Zn2GeSiAs4 in I-42m was studied in HSE06, where its theoretical band gap equals 0.5 eV.